First-principles data

Formula  Case  Method  Result
prereaction complex for gas-phase formation of Ga(PH2)F2 and HF from GaF3 and PH3 by protonolysis  singlet state  ωB97X-D3(BJ)  Ga–F separation for the bond that undergoes scission in the reaction 1.76 angstrom; Mayer bond order of the Ga–F bond broken in the reaction 0.96; H–P separation for the bond that undergoes scission in the reaction 1.41 angstrom; Mayer bond order of the H–P bond broken in the reaction 0.96; Ga–P distance (bond formed in the reaction) 2.46 angstrom; Ga-P MBO (bond formed on reaction) 0.52
gas-phase proton-transfer reaction Ga(C2H5)2F + HF → Ga(C2H5)F2 + C2H6  -  ωB97X-D3(BJ)  interatomic distance R(Ga-F) of the newly created bond in the first product 1.75 angstrom; MBO(Ga–F) for the new bond in the first product 0.98; partial atomic charge (Hirshfeld) on Ga in product 1 0.67 e; d(H–C) of the new bond in the second product 1.10 angstrom; Mayer bond order of the second product's new hydrogen–carbon bond 0.98